Relaxed structures from a DFT study of these cases:
- an N vacancy with added H and F near the interface of Al2O3 on GaN(0001)
- an N vacancy near the interface of Al2O3 on GaN(0001)

They can include metastable forms and reference structures, such as a clean host or a free molecule. Learned potentials proposed many of the starting structures, and made any amorphous part.

A periodic cell (Al52FGa75H5N74O79, charge +3), relaxed in r2SCAN:
286
Lattice="11.4785 0 0 -0.4415 11.47 0 -0.3313 -0.3754 23.6772" pbc="T T T"
N 7.855 5.495 0.039
N 0.793 10.083 0.041
N 8.735 2.456 0.111
N 2.522 4.006 0.092
N 10.95 4.785 0.141
N 6.537 0.17 0.232
N 0.334 1.686 0.191
N 4.745 6.264 0.175
N 6.957 8.551 0.153
N 3.9 9.358 0.203
N 1.68 7.059 0.265
N 10.042 7.831 0.299
N 9.154 10.886 0.292
Ga 5.159 1.482 0.668
Ga 2.154 2.191 0.698
Ga 7.351 3.735 0.67
Ga 4.312 4.464 0.749
Ga 2.541 10.627 0.742
Ga 8.297 0.731 0.847
Ga 10.469 3.002 0.766
Ga 1.22 5.242 0.81
Ga 9.566 6.003 0.803
Ga 6.554 6.748 0.77
Ga 3.476 7.567 0.825
Ga 0.339 8.355 0.836
Ga 5.669 9.828 0.825
Ga 10.965 11.336 0.794
Ga 8.678 9.083 0.883
N 5.182 1.44 2.664
N 2.108 2.198 2.674
N 10.497 2.967 2.722
N 7.392 3.727 2.676
N 4.306 4.486 2.716
N 6.529 6.785 2.734
N 2.537 10.622 2.71
N 10.95 11.374 2.74
N 8.285 0.69 2.779
N 1.224 5.261 2.762
N 9.604 6.012 2.757
N 3.433 7.558 2.772
N 0.35 8.327 2.783
N 8.717 9.09 2.809
N 5.647 9.854 2.765
Ga 3.431 0.936 3.331
Ga 0.349 1.695 3.348
Ga 5.64 3.21 3.323
Ga 2.551 3.967 3.343
Ga 4.766 6.265 3.342
Ga 6.506 0.185 3.356
Ga 8.721 2.482 3.359
Ga 10.929 4.743 3.369
Ga 7.834 5.493 3.353
Ga 1.668 7.042 3.389
Ga 10.045 7.8 3.372
Ga 6.953 8.565 3.396
Ga 3.868 9.362 3.352
Ga 0.792 10.118 3.385
Ga 9.175 10.882 3.386
N 6.515 0.18 5.315
N 3.422 0.93 5.303
N 0.342 1.69 5.318
N 8.734 2.466 5.327
N 5.64 3.218 5.296
N 2.545 3.968 5.318
N 10.926 4.739 5.339
N 7.844 5.509 5.318
N 4.766 6.278 5.311
N 10.044 7.801 5.335
N 6.961 8.581 5.35
N 3.865 9.361 5.318
N 0.779 10.112 5.341
N 9.182 10.875 5.346
N 1.66 7.037 5.383
Ga 8.286 0.677 5.942
Ga 5.184 1.442 5.933
Ga 7.402 3.729 5.942
Ga 4.318 4.489 5.911
Ga 1.211 5.215 5.92
Ga 6.535 6.789 5.94
Ga 3.467 7.572 5.888
Ga 0.309 8.343 5.923
Ga 5.637 9.87 5.935
Ga 11.381 -0.082 5.978
Ga 2.099 2.186 5.956
Ga 10.497 2.949 5.964
Ga 9.6 6.019 5.95
Ga 8.734 9.091 5.962
Ga 2.54 10.629 5.955
N 8.294 0.662 7.904
N 5.17 1.443 7.895
N 2.089 2.195 7.933
N 10.513 2.944 7.942
N 7.407 3.732 7.908
N 4.311 4.506 7.874
N 9.6 6.02 7.918
N 6.537 6.809 7.903
N 3.446 7.573 7.895
N 0.324 8.317 7.929
N 8.761 9.083 7.931
N 5.627 9.873 7.894
N 2.524 10.622 7.923
N -0.077 -0.102 7.951
N 1.205 5.231 7.961
Ga 1.669 7.04 8.159
Ga 6.517 0.192 8.518
Ga 8.728 2.441 8.526
Ga 5.633 3.222 8.492
Ga 2.579 3.96 8.517
Ga 7.836 5.517 8.544
Ga 4.777 6.283 8.469
Ga 6.97 8.617 8.501
Ga 3.866 9.378 8.507
Ga 3.417 0.93 8.559
Ga 0.344 1.665 8.613
Ga 10.875 4.737 8.553
Ga 10.048 7.78 8.578
Ga 0.784 10.083 8.589
Ga 9.188 10.877 8.562
N 5.613 3.245 10.442
N 4.777 6.31 10.416
N 6.963 8.672 10.448
N 6.5 0.24 10.469
N 3.397 0.927 10.533
N 8.726 2.447 10.473
N 2.602 3.978 10.495
N 10.845 4.744 10.544
N 7.81 5.523 10.521
N 10.063 7.745 10.55
N 3.842 9.395 10.463
N 9.214 10.884 10.519
N 0.346 1.639 10.634
N 0.796 10.001 10.57
F 1.71 6.993 10.736
Ga 1.153 5.017 11.036
Ga 5.17 1.491 11.097
Ga 10.444 2.901 11.148
Ga 7.383 3.708 11.052
Ga 4.375 4.548 11.075
Ga 6.547 6.867 11.068
Ga 3.707 7.668 11.126
Ga 8.732 9.126 11.093
Ga 5.643 9.958 11.089
Ga 8.277 0.668 11.174
Ga 2.121 2.189 11.224
Ga 2.521 10.62 11.194
Ga -0.093 -0.175 11.293
Ga 9.514 6.015 11.299
Ga 0.139 8.421 11.407
H 8.288 0.589 12.707
O 1.095 5.053 12.84
O 6.577 7.434 12.827
O 7.287 3.331 12.868
O 4.755 4.721 12.921
O 3.861 7.542 12.919
O 9.08 8.956 12.914
O 5.248 10.083 12.904
O 4.931 1.664 12.976
O 1.859 2.501 13.062
O 10.38 3.004 13.073
O 9.018 6.135 13.136
O -0.252 10.657 13.07
O 2.53 10.865 13.055
O 0.246 7.847 13.182
Al 8.14 7.681 13.686
Al 4.596 -0.085 13.771
Al 5.609 3.224 13.76
Al 0.466 3.611 13.819
Al 5.334 8.454 13.801
Al 8.703 2.887 13.893
Al 4.061 6.058 13.926
Al 0.839 6.372 13.988
Al 10.532 9.2 14.133
Al 1.12 11.131 14.281
Al 2.767 2.438 14.616
O 8.669 1.316 14.748
H 3.213 9.033 14.67
O -0.299 5.203 14.814
O 2.455 6.197 14.751
Al 9.322 5.735 14.929
O 6.926 8.693 14.861
O 4.131 3.55 14.985
O 5.089 6.924 15.034
O 4.049 9.418 14.982
O 5.619 0.357 15.119
O 3.148 0.757 15.113
O 9.638 7.644 15.086
O 0.44 0.777 15.172
O 6.659 2.94 15.229
O 8.956 4.017 15.171
O 0.738 9.611 15.217
O 9.44 10.253 15.226
Al 10.154 0.507 15.387
O 1.312 3.158 15.389
O 7.509 5.955 15.612
Al 7.077 1.157 15.656
Al 7.958 9.667 15.982
Al 6.503 7.335 16.135
Al 7.455 4.221 16.291
Al 4.559 0.841 16.544
Al 2.418 6.479 16.516
Al -0.176 5.064 16.643
O 7.319 11.128 16.635
Al 0.602 1.975 16.681
Al 4.354 3.947 16.733
O 0.723 6.525 16.806
O 2.574 8.212 16.82
Al 4.045 9.169 16.795
O 10.324 1.443 16.852
O 9.712 5.831 16.922
Al 0.954 9.091 16.899
Al 9.61 7.61 17.054
O 7.953 8.258 17.063
O 6.176 1.463 17.254
O 3.807 2.352 17.265
O 5.925 4.529 17.353
O 3.224 5.194 17.386
O 5.328 8.063 17.352
O 10.742 8.925 17.422
O -0.026 3.556 17.518
O 3.987 10.776 17.493
O 8.509 3.829 17.763
O 1.528 1.372 18.096
Al 9.581 2.482 18.052
Al 7.172 0.405 18.153
O 1.549 9.848 18.457
Al 9.046 5.365 18.703
O 8.513 1.235 18.811
Al 3.297 2.321 18.973
O 9.686 7.22 18.973
Al 5.078 7.675 19.087
Al 10.27 9.332 19.122
Al 1.541 -0.025 19.21
Al 5.887 4.638 19.204
O 2.128 3.679 19.331
O 8.677 10.138 19.343
O 5.913 10.81 19.285
O -0.624 11.034 19.308
Al 0.311 3.5 19.416
O 10.705 4.98 19.418
Al 2.925 5.317 19.388
O 4.64 6.009 19.395
O 1.667 6.643 19.416
O 3.744 8.824 19.371
Al 4.106 10.67 19.416
O 10.6 2.205 19.516
O 3.393 0.607 19.609
Al 1.938 8.445 19.648
Al 9.882 0.522 19.707
O 4.796 3.272 19.652
O 7.527 5.211 19.7
Al -0.207 6.674 19.82
O 6.509 8.098 19.936
Al 7.121 9.693 19.883
O 0.107 8.501 20.064
O 1.582 -0.289 21.137
O 6.726 2.088 21.335
O 0.537 3.66 21.316
O 3.039 5.143 21.299
O 3.969 10.612 21.335
O 9.332 0.633 21.429
O 5.795 4.773 21.52
O 2.039 8.64 21.462
O 3.396 2.293 21.551
Al 5.234 2.939 21.558
O 8.962 3.861 21.58
O 10.773 6.32 21.554
O 7.248 9.756 21.648
Al 3.155 0.462 21.688
Al 7.597 5.13 21.653
O 8.018 6.919 21.727
O 4.822 7.643 21.726
O 10.028 9.263 21.737
Al 0.474 9.589 21.772
Al 8.341 2.134 21.898
Al 2.232 3.652 21.884
Al 10.6 4.526 21.944
Al 6.631 8.068 21.895
Al 4.472 5.897 21.992
Al 3.655 8.996 22.033
Al 9.623 7.528 22.15
Al 8.769 10.479 22.153
H -0.022 1.288 22.847
H 6.244 -0.236 22.888
H 1.346 6.707 22.921
N 5.257 2.864 23.648
N 3.089 0.51 23.654

A periodic cell (Al52FGa75H5N74O79, charge +1), relaxed in r2SCAN:
286
Lattice="11.4785 0 0 -0.4415 11.47 0 -0.3313 -0.3754 23.6772" pbc="T T T"
N 7.851 5.486 0.032
N 0.789 10.075 0.035
N 8.728 2.442 0.107
N 2.52 3.995 0.083
N 10.944 4.774 0.119
N 6.53 0.157 0.234
N 0.328 1.672 0.185
N 4.741 6.254 0.164
N 1.675 7.049 0.249
N 6.952 8.541 0.152
N 3.896 9.35 0.196
N 10.036 7.822 0.294
N 9.148 10.874 0.292
Ga 5.153 1.472 0.672
Ga 2.148 2.18 0.698
Ga 7.347 3.726 0.672
Ga 10.465 2.993 0.761
Ga 4.308 4.457 0.751
Ga 1.213 5.23 0.8
Ga 9.565 5.992 0.8
Ga 6.547 6.736 0.775
Ga 3.471 7.556 0.821
Ga 0.334 8.344 0.834
Ga 5.66 9.813 0.836
Ga 2.536 10.613 0.751
Ga 10.961 11.322 0.802
Ga 8.291 0.718 0.852
Ga 8.674 9.069 0.891
N 5.173 1.426 2.661
N 2.101 2.179 2.665
N 10.489 2.949 2.71
N 7.383 3.714 2.67
N 4.3 4.476 2.709
N 1.214 5.243 2.739
N 9.595 6.001 2.748
N 6.515 6.771 2.734
N 2.529 10.601 2.714
N 10.945 11.352 2.742
N 8.275 0.672 2.778
N 3.425 7.543 2.754
N 0.342 8.312 2.766
N 8.71 9.072 2.812
N 5.634 9.835 2.771
Ga 3.42 0.916 3.339
Ga 0.341 1.677 3.35
Ga 5.629 3.199 3.329
Ga 2.541 3.954 3.343
Ga 6.494 0.167 3.366
Ga 8.712 2.467 3.361
Ga 10.921 4.729 3.369
Ga 7.825 5.483 3.359
Ga 4.748 6.258 3.363
Ga 1.66 7.025 3.388
Ga 10.049 7.785 3.391
Ga 6.946 8.549 3.41
Ga 3.854 9.332 3.38
Ga 0.784 10.088 3.409
Ga 9.168 10.864 3.397
N 6.5 0.157 5.318
N 3.41 0.906 5.301
N 0.332 1.664 5.308
N 8.718 2.447 5.318
N 5.628 3.203 5.293
N 2.535 3.949 5.295
N 10.908 4.72 5.316
N 7.826 5.497 5.315
N 4.737 6.273 5.322
N 1.646 7.01 5.331
N 10.053 7.786 5.344
N 3.845 9.321 5.337
N 9.172 10.855 5.347
N 6.955 8.563 5.355
N 0.77 10.07 5.357
Ga 8.275 0.657 5.946
Ga 5.169 1.427 5.939
Ga 7.39 3.716 5.946
Ga 4.298 4.479 5.919
Ga 1.201 5.217 5.936
Ga 5.616 9.841 5.95
Ga 2.088 2.175 5.954
Ga 10.489 2.933 5.958
Ga 9.592 6.003 5.955
Ga 6.509 6.774 5.956
Ga 3.394 7.532 5.977
Ga 0.339 8.277 6.005
Ga 8.735 9.066 5.977
Ga 2.528 10.602 5.974
Ga 10.937 11.358 5.987
N 8.28 0.643 7.9
N 5.157 1.434 7.895
N 2.081 2.164 7.918
N 10.488 2.905 7.919
N 7.394 3.722 7.904
N 4.297 4.497 7.872
N 1.175 5.162 7.863
N 9.582 6.008 7.911
N 6.514 6.795 7.911
N 3.366 7.53 7.944
N 8.752 9.065 7.939
N 5.609 9.851 7.9
N 2.514 10.602 7.934
N -0.525 11.34 7.949
N 0.349 8.251 7.968
Ga 6.502 0.176 8.512
Ga 8.714 2.426 8.525
Ga 5.614 3.222 8.492
Ga 2.546 3.947 8.503
Ga 10.872 4.707 8.526
Ga 4.737 6.288 8.492
Ga 6.96 8.599 8.511
Ga 3.838 9.329 8.522
Ga 3.4 0.911 8.565
Ga 0.334 1.645 8.604
Ga 7.825 5.511 8.55
Ga 10.063 7.764 8.592
Ga 0.772 10.033 8.6
Ga 9.181 10.861 8.566
Ga 1.611 6.899 8.687
N 5.607 3.263 10.44
N 4.778 6.329 10.444
N 6.503 0.261 10.457
N 3.38 0.949 10.538
N 8.722 2.451 10.468
N 2.574 3.992 10.473
N 10.833 4.729 10.497
N 7.805 5.528 10.525
N 6.965 8.673 10.458
N 3.868 9.434 10.475
N 9.208 10.89 10.522
N 0.338 1.647 10.619
N 10.058 7.754 10.572
N 0.779 10.03 10.582
Ga 1.199 5.355 10.788
Ga 7.381 3.714 11.045
Ga 5.158 1.508 11.067
Ga 10.461 2.942 11.109
Ga 4.331 4.558 11.058
Ga 6.549 6.867 11.093
Ga 8.739 9.128 11.102
Ga 5.652 9.978 11.066
Ga 8.28 0.682 11.165
Ga 2.096 2.26 11.192
Ga 3.717 7.708 11.17
Ga 2.513 10.636 11.189
Ga -0.09 -0.154 11.286
Ga 9.54 5.992 11.271
Ga 0.178 8.406 11.416
F 1.919 7.585 11.743
H 8.282 0.61 12.699
O 1.028 5.131 12.685
O 7.298 3.345 12.871
O 4.767 4.726 12.915
O 6.664 7.439 12.855
O 9.061 9.029 12.937
O 5.329 10.132 12.902
O 4.963 1.673 12.959
O 10.386 3.022 13.05
O 4.092 7.588 12.954
O 1.862 2.556 13.052
O 9.053 6.136 13.132
O -0.242 10.737 13.093
O 2.571 10.887 13.069
O 0.076 7.92 13.272
Al 4.658 -0.058 13.706
Al 5.615 3.241 13.745
Al 0.479 3.699 13.718
Al 8.216 7.689 13.693
Al 5.433 8.498 13.79
Al 8.732 2.896 13.867
Al 4.121 6.091 13.916
Al 0.838 6.425 13.861
Al 10.541 9.264 14.109
Al 1.152 11.184 14.294
Al 2.735 2.489 14.613
H 3.3 9.019 14.623
O 8.666 1.329 14.747
O 2.458 6.247 14.661
O -0.277 5.254 14.763
Al 9.344 5.731 14.918
O 6.934 8.69 14.901
O 4.128 3.555 14.981
O 4.121 9.399 14.976
O 5.597 0.379 15.114
O 3.106 0.815 15.141
O 5.1 6.84 15.136
O 9.577 7.645 15.109
O 0.443 0.825 15.176
O 6.647 2.952 15.235
O 8.973 4.012 15.166
O 0.77 9.679 15.239
O 9.458 10.27 15.256
Al 10.162 0.53 15.372
O 1.277 3.235 15.368
Al 7.067 1.169 15.646
O 7.541 5.944 15.665
Al 7.977 9.662 16
Al 6.517 7.321 16.159
Al 7.467 4.218 16.289
Al 2.454 6.487 16.439
Al 4.529 0.856 16.525
Al -0.114 5.043 16.577
O 7.304 11.125 16.625
Al 0.597 1.998 16.662
Al 4.37 3.962 16.717
O 0.78 6.489 16.82
O 2.594 8.218 16.802
Al 4.069 9.171 16.772
O 10.319 1.449 16.852
O 9.772 5.811 16.924
Al 0.979 9.101 16.887
Al 9.615 7.589 17.035
O 7.968 8.268 17.104
O 6.165 1.461 17.25
O 3.812 2.374 17.273
O 5.937 4.516 17.369
O 3.24 5.213 17.362
O 5.349 8.09 17.375
O 10.768 8.89 17.414
O -0.025 3.563 17.525
O 3.98 10.778 17.48
O 8.515 3.823 17.763
Al 7.16 0.399 18.139
O 1.518 1.382 18.089
Al 9.577 2.474 18.053
O 1.556 9.847 18.461
Al 9.067 5.353 18.689
O 8.507 1.222 18.807
Al 3.309 2.329 18.975
O 9.694 7.205 18.974
Al 5.074 7.675 19.089
Al 10.275 9.317 19.101
Al 1.538 -0.02 19.196
Al 5.896 4.633 19.206
O 2.135 3.684 19.319
O 8.682 10.125 19.344
O 5.91 10.799 19.276
O -0.626 11.025 19.288
Al 0.316 3.488 19.403
Al 2.921 5.325 19.36
O 4.641 6.006 19.394
O 1.663 6.643 19.433
O 3.74 8.82 19.384
Al 4.098 10.665 19.4
O 10.597 2.193 19.514
O 10.698 4.958 19.462
O 3.39 0.606 19.598
Al 1.933 8.444 19.648
Al 9.879 0.508 19.698
O 4.808 3.264 19.663
O 7.539 5.205 19.698
Al -0.205 6.665 19.819
O 6.506 8.09 19.944
Al 7.122 9.682 19.874
O 0.103 8.5 20.064
O 1.574 -0.288 21.128
O 6.725 2.073 21.332
O 0.544 3.64 21.309
O 3.04 5.134 21.289
O 3.964 10.612 21.327
O 9.331 0.622 21.423
O 3.393 2.284 21.542
O 5.799 4.769 21.512
O 2.034 8.644 21.461
Al 5.236 2.931 21.557
O 8.957 3.847 21.576
Al 7.6 5.125 21.65
O 10.779 6.321 21.558
O 7.245 9.752 21.641
Al 3.149 0.455 21.687
O 8.018 6.914 21.725
O 4.817 7.638 21.724
O 10.025 9.258 21.739
Al 0.468 9.587 21.769
Al 8.339 2.123 21.898
Al 2.235 3.646 21.88
Al 10.601 4.517 21.917
Al 6.628 8.063 21.896
Al 4.471 5.889 21.984
Al 3.652 8.994 22.028
Al 9.622 7.523 22.149
Al 8.765 10.471 22.155
H -0.026 1.269 22.841
H 6.237 -0.251 22.89
H 1.34 6.7 22.906
N 5.252 2.854 23.641
N 3.084 0.498 23.65

A periodic cell (Al52FGa75H5N74O79, charge +3), relaxed in HSE06:
286
Lattice="11.4785 0 0 -0.4415 11.47 0 -0.3313 -0.3754 23.6772" pbc="T T T"
N 7.854 5.495 0.045
N 0.793 10.083 0.047
N 8.735 2.456 0.119
N 2.521 4.006 0.091
N 10.951 4.785 0.144
N 6.536 0.17 0.239
N 0.333 1.686 0.199
N 4.743 6.266 0.179
N 6.956 8.552 0.157
N 3.898 9.358 0.203
N 1.678 7.059 0.272
N 10.041 7.831 0.301
N 9.155 10.887 0.292
Ga 5.158 1.482 0.671
Ga 2.153 2.192 0.701
Ga 7.351 3.736 0.673
Ga 2.541 10.628 0.743
Ga 10.469 3.003 0.772
Ga 4.31 4.466 0.75
Ga 1.221 5.241 0.812
Ga 9.567 6.003 0.803
Ga 6.553 6.749 0.771
Ga 3.474 7.568 0.83
Ga 0.337 8.355 0.84
Ga 5.667 9.828 0.828
Ga 10.963 11.337 0.798
Ga 8.297 0.729 0.851
Ga 8.678 9.084 0.882
N 5.181 1.441 2.668
N 2.108 2.198 2.677
N 10.496 2.968 2.727
N 7.391 3.727 2.68
N 4.305 4.487 2.718
N 6.528 6.785 2.736
N 2.537 10.623 2.711
N 10.949 11.374 2.744
N 8.285 0.69 2.783
N 1.224 5.261 2.765
N 9.604 6.013 2.757
N 3.432 7.559 2.777
N 0.349 8.328 2.787
N 8.716 9.091 2.809
N 5.646 9.854 2.768
Ga 3.43 0.936 3.333
Ga 5.639 3.211 3.325
Ga 2.55 3.967 3.345
Ga 4.766 6.265 3.344
Ga 6.505 0.186 3.358
Ga 0.348 1.696 3.351
Ga 8.72 2.482 3.362
Ga 10.928 4.744 3.371
Ga 7.833 5.494 3.354
Ga 1.667 7.042 3.392
Ga 10.043 7.8 3.373
Ga 6.952 8.566 3.397
Ga 3.867 9.364 3.354
Ga 0.791 10.119 3.387
Ga 9.175 10.882 3.389
N 6.514 0.181 5.317
N 3.421 0.931 5.306
N 0.342 1.691 5.321
N 8.732 2.467 5.329
N 5.639 3.219 5.298
N 2.545 3.969 5.319
N 10.925 4.74 5.34
N 7.844 5.51 5.319
N 4.766 6.278 5.312
N 10.042 7.802 5.336
N 3.865 9.363 5.32
N 0.779 10.114 5.342
N 9.181 10.875 5.348
N 1.66 7.038 5.39
N 6.96 8.582 5.351
Ga 8.285 0.678 5.943
Ga 5.183 1.443 5.934
Ga 7.4 3.731 5.941
Ga 4.317 4.49 5.912
Ga 1.21 5.213 5.919
Ga 6.535 6.79 5.941
Ga 3.47 7.573 5.887
Ga 0.305 8.346 5.921
Ga 5.637 9.871 5.936
Ga 11.38 -0.081 5.979
Ga 2.099 2.187 5.958
Ga 10.496 2.951 5.964
Ga 9.6 6.02 5.952
Ga 8.733 9.092 5.964
Ga 2.54 10.629 5.957
N 8.293 0.665 7.906
N 5.169 1.444 7.897
N 2.089 2.196 7.935
N 10.512 2.947 7.942
N 7.405 3.735 7.907
N 4.309 4.508 7.876
N 9.601 6.022 7.92
N 6.537 6.811 7.904
N 3.447 7.574 7.894
N 0.324 8.318 7.927
N 8.76 9.084 7.932
N 5.626 9.874 7.895
N 2.523 10.622 7.925
N -0.077 -0.101 7.953
N 1.205 5.232 7.958
Ga 1.669 7.041 8.135
Ga 6.517 0.193 8.517
Ga 8.727 2.445 8.522
Ga 5.632 3.224 8.492
Ga 2.577 3.962 8.518
Ga 7.836 5.519 8.544
Ga 4.777 6.284 8.47
Ga 6.968 8.618 8.501
Ga 3.866 9.379 8.507
Ga 3.416 0.931 8.559
Ga 0.342 1.667 8.612
Ga 10.877 4.739 8.554
Ga 10.049 7.782 8.578
Ga 0.783 10.082 8.591
Ga 9.187 10.878 8.561
N 5.611 3.246 10.442
N 4.78 6.311 10.418
N 6.962 8.675 10.448
N 6.499 0.241 10.469
N 3.394 0.928 10.533
N 8.726 2.455 10.467
N 2.599 3.981 10.497
N 10.848 4.747 10.545
N 7.81 5.524 10.522
N 3.841 9.395 10.464
N 9.214 10.885 10.519
N 0.343 1.642 10.634
N 10.063 7.748 10.551
N 0.795 10 10.573
F 1.721 6.987 10.752
Ga 1.153 5.019 11.045
Ga 5.168 1.492 11.095
Ga 10.442 2.906 11.148
Ga 7.38 3.709 11.051
Ga 4.374 4.549 11.078
Ga 6.55 6.87 11.066
Ga 3.712 7.668 11.127
Ga 8.73 9.127 11.092
Ga 5.639 9.96 11.09
Ga 8.278 0.676 11.162
Ga 2.118 2.192 11.221
Ga 2.52 10.622 11.194
Ga -0.092 -0.173 11.289
Ga 9.513 6.018 11.297
Ga 0.128 8.429 11.421
H 8.302 0.617 12.702
O 1.087 5.051 12.846
O 6.586 7.442 12.824
O 7.28 3.329 12.866
O 4.746 4.716 12.928
O 3.875 7.544 12.917
O 9.089 8.954 12.911
O 5.244 10.084 12.904
O 4.928 1.662 12.972
O 1.858 2.504 13.059
O 10.375 3.006 13.073
O 9.021 6.141 13.138
O -0.245 10.65 13.067
O 2.529 10.864 13.057
O 0.248 7.841 13.187
Al 8.148 7.683 13.686
Al 4.591 -0.081 13.771
Al 5.606 3.216 13.764
Al 0.463 3.607 13.819
Al 5.342 8.455 13.801
Al 8.694 2.887 13.895
Al 4.071 6.066 13.923
Al 0.839 6.367 13.997
Al 10.535 9.2 14.137
Al 1.117 11.121 14.284
Al 2.764 2.429 14.611
O 8.672 1.316 14.748
O 2.464 6.197 14.746
H 3.229 9.033 14.675
O -0.3 5.199 14.818
Al 9.318 5.738 14.933
O 6.935 8.692 14.857
O 4.134 3.529 14.992
O 5.099 6.929 15.029
O 4.061 9.414 14.99
O 5.616 0.364 15.116
O 3.149 0.753 15.112
O 9.63 7.647 15.088
O 0.443 0.77 15.176
O 6.666 2.938 15.226
O 8.948 4.023 15.165
O 0.731 9.603 15.221
O 9.445 10.258 15.224
Al 10.158 0.511 15.387
O 1.311 3.149 15.383
O 7.509 5.956 15.628
Al 7.078 1.154 15.651
Al 7.968 9.663 15.973
Al 6.508 7.341 16.132
Al 7.456 4.222 16.292
Al 4.563 0.838 16.545
Al 2.426 6.474 16.51
Al -0.172 5.071 16.643
O 7.322 11.122 16.622
Al 0.607 1.978 16.683
Al 4.354 3.935 16.738
O 10.33 1.461 16.842
O 0.728 6.536 16.782
O 2.578 8.207 16.817
Al 4.047 9.164 16.801
O 9.716 5.829 16.92
Al 0.95 9.066 16.897
Al 9.602 7.605 17.059
O 7.952 8.264 17.061
O 6.184 1.452 17.248
O 3.813 2.342 17.278
O 5.925 4.514 17.358
O 3.224 5.189 17.384
O 5.329 8.058 17.355
O 10.739 8.915 17.427
O -0.006 3.567 17.519
O 3.991 10.773 17.495
O 8.515 3.829 17.762
Al 7.177 0.389 18.141
O 1.524 1.375 18.106
Al 9.577 2.478 18.05
O 1.54 9.838 18.454
Al 9.049 5.358 18.707
O 8.519 1.221 18.797
Al 3.3 2.319 18.985
O 9.682 7.204 18.97
Al 5.076 7.675 19.09
Al 10.279 9.34 19.122
Al 1.544 -0.03 19.208
Al 5.887 4.635 19.206
O 2.133 3.677 19.343
O 5.918 10.803 19.281
O -0.624 11.039 19.311
Al 0.314 3.498 19.413
O 10.707 4.976 19.42
Al 2.926 5.316 19.391
O 4.64 6.008 19.394
O 1.663 6.642 19.413
O 3.74 8.823 19.369
O 8.684 10.132 19.359
Al 4.108 10.665 19.415
O 10.594 2.209 19.51
O 3.391 0.6 19.61
Al 1.932 8.443 19.649
Al 9.881 0.525 19.71
O 4.797 3.275 19.661
O 7.528 5.2 19.704
Al -0.214 6.67 19.82
O 6.501 8.103 19.945
Al 7.125 9.691 19.89
O 0.101 8.495 20.066
O 1.584 -0.296 21.136
O 6.729 2.103 21.346
O 0.537 3.661 21.316
O 3.042 5.143 21.301
O 3.966 10.608 21.332
O 9.327 0.635 21.43
O 3.396 2.289 21.55
O 5.795 4.777 21.526
O 2.035 8.639 21.461
Al 5.235 2.945 21.566
O 8.963 3.861 21.59
O 10.765 6.317 21.553
Al 3.154 0.457 21.688
Al 7.596 5.128 21.659
O 8.015 6.918 21.732
O 4.818 7.643 21.731
O 10.034 9.262 21.745
O 7.252 9.752 21.651
Al 0.475 9.589 21.778
Al 8.34 2.138 21.91
Al 2.233 3.651 21.879
Al 10.6 4.525 21.946
Al 6.629 8.067 21.9
Al 4.472 5.896 21.997
Al 3.65 8.995 22.032
Al 9.62 7.527 22.152
Al 8.772 10.478 22.152
H 6.244 -0.237 22.898
H -0.025 1.289 22.858
H 1.344 6.709 22.931
N 3.089 0.511 23.657
N 5.255 2.865 23.656
